DFT results

Within LC-ωPBE-D3(BJ)/SMD//B3LYP-D4, OH⁻ attack on Ge(SiH3)2(OH)–H (molecular model of SiGe) in water with rupture of the Ge–H bond (3 added explicit waters, c(etchant) = 1 mol/L, associative path instead of the lowest path located) (remark: this method missed its lab check; ωB97M-V's barriers for Ge and SiGe are far above those from measured etch rates) is found to have a Gibbs energy barrier at 25 °C (largest rise from the reactants or any minimum reached first) of 109.8 kJ/mol.
Si-O bond breaking by F⁻(aq) in SiO2 modeled as a SiF3-OSiH3 cluster (3 added explicit waters, c(etchant) = 1 mol/L, associative path instead of the lowest path located) was studied in ωB97M-V/SMD//B3LYP-D4 (remark: this method missed its lab check; rough, as a constrained structure stands in for a saddle), where its Gibbs energy barrier at 25 °C (largest rise from the reactants or any minimum reached first) equals 46.1 kJ/mol.
Within PBE0-D3(BJ)/SMD//B3LYP-D4, the aqueous-phase silicon–germanium bond oxidation of Si(OSiH3)2(GeH3)-GeH3 (a model cluster for SiGe covered by its native oxide) with peracetic acid as the oxidizer (3 additional explicit water molecules, 1 M etchant, stepwise oxidation) (remark: this method missed its lab check; ωB97M-V's barriers for Ge and SiGe are far above those from measured etch rates) is found to have a Gibbs energy barrier at 25 °C (largest rise from the reactants or any minimum reached first) of 73.2 kJ/mol and a log10 of the Eyring rate per bond in s⁻¹ (25 °C, 1 mol/L of etchant) of 0.0.
Ge–Sn oxidation by H2O2(aq) in GeSn modeled as the GeH3-SnH3 cluster (+3 explicit H2O, 1 M etchant, 1-step oxidation) was studied in r2SCAN-D4/SMD//B3LYP-D4 (remark: this method missed its lab check), where its Gibbs energy barrier at 25 °C (largest rise from the reactants or any minimum reached first) equals 119.5 kJ/mol and its log10 of the Eyring rate per bond in s⁻¹ (25 °C, 1 mol/L of etchant) equals -8.1.
Within ωB97M-V/SMD//B3LYP-D4, the wet-etch step in which HF in water breaks the Si-O bond of the SiO2 cluster model Si(OH)3-OSiH3 (no further explicit waters, etchant at 1 mol/L, an alternative to the lowest path found, associative path) (remark: this method missed its lab check) is found to have a Gibbs energy barrier at 25 °C (largest rise from the reactants or any minimum reached first) of 96.0 kJ/mol.
Within r2SCAN-D4/SMD//B3LYP-D4, HF2⁻ attack on SiH(SiH3)2–Br (molecular model of silicon after a halogen etch) in water with rupture of the Si–Br bond (3 added explicit waters, c(etchant) = 1 mol/L, along the associative path) (remark: this method missed its lab check) is found to have a Gibbs energy barrier at 25 °C (largest rise from the reactants or any minimum reached first) of 64.5 kJ/mol and a log10 of the Eyring rate per bond in s⁻¹ (25 °C, 1 mol/L of etchant) of 1.5.
Within LC-ωPBE-D3(BJ)/SMD//B3LYP-D4, the aqueous cleavage of the B-O bond of B(OH)2-OSi(OH)3 (a cluster model of borosilicate glass) by water (helped by NH4⁺) (3 added explicit waters, c(etchant) = 1 mol/L, associative path instead of the lowest path located) (remark: this method missed its lab check) is found to have a Gibbs energy barrier at 25 °C (largest rise from the reactants or any minimum reached first) of 66.1 kJ/mol.
Within PBE0-D3(BJ)/SMD//B3LYP-D4, the aqueous cleavage of the Ge-O bond of GeH(GeH3)2-OH (a cluster model of germanium) by HF (3 further explicit waters, etchant at 1 mol/L, associative path) (remark: this method missed its lab check) is found to have a Gibbs energy barrier at 25 °C (largest rise from the reactants or any minimum reached first) of 64.8 kJ/mol and a log10 of the Eyring rate per bond in s⁻¹ (25 °C, 1 mol/L of etchant) of 1.4.
Within PBE0-D3(BJ)/SMD//B3LYP-D4, the scission of the Si-N bond of SiF3-NHSiH3 (a Si3N4 model cluster) by H2PO4⁻ in aqueous solution (3 added explicit waters, c(etchant) = 1 mol/L, along the associative path) (remark: this method missed its lab check; ωB97M-V's Si-N barriers are far below those from measured etch rates) is found to have a Gibbs energy barrier at 25 °C (largest rise from the reactants or any minimum reached first) of 37.8 kJ/mol and a log10 of the Eyring rate per bond in s⁻¹ (25 °C, 1 mol/L of etchant) of 6.2.
the aqueous cleavage of the Al-N bond of [Al(OH)3-NH2]⁻ (a cluster model of AlN in an alkali) by water (3 further explicit waters, in pure water, hydrolysis) was studied in DLPNO-CCSD(T)/CBS//B3LYP-D4 plus ωB97M-V/SMD solvation (remark: this method missed its lab check; the metal has fewer neighbors than in many solids, so may react far more easily than its film; the metal may hold too few waters; ωB97M-V's barriers on metals are below measured ones), where its Gibbs energy barrier at 25 °C (largest rise from the reactants or any minimum reached first) equals 3.5 kJ/mol and its log10 of the Eyring rate per bond in s⁻¹ (25 °C, in pure water) equals 12.2.
Within r2SCAN-D4/SMD//B3LYP-D4, H3PO4-promoted Si–O bond cleavage by water in the hafnium silicate cluster Si(OH)3-OHf(OH)3 in aqueous solution (3 added explicit waters, c(etchant) = 1 mol/L, along the associative path) (remark: this method missed its lab check; the metal has fewer neighbors than in many solids, so may react far more easily than its film; the metal may hold too few waters; forms with a further bridge, which can be much lower, were left out) is found to have a Gibbs energy barrier at 25 °C (largest rise from the reactants or any minimum reached first) of 84.1 kJ/mol and a log10 of the Eyring rate per bond in s⁻¹ (25 °C, 1 mol/L of etchant) of -1.9.
the aqueous cleavage of the B-O bond of [B(OH)F2-OSiH3]⁻ (a cluster model of borosilicate glass) by H3PO4 (dissociative route in 1 M etchant with 3 extra explicit solvent waters) was studied in r2SCAN-D4/SMD//B3LYP-D4 (remark: this method missed its lab check; rough, as its top isn't a saddle), where its Gibbs energy barrier at 25 °C (largest rise from the reactants or any minimum reached first) equals 51.0 kJ/mol and its log10 of the Eyring rate per bond in s⁻¹ (25 °C, 1 mol/L of etchant) equals 3.9.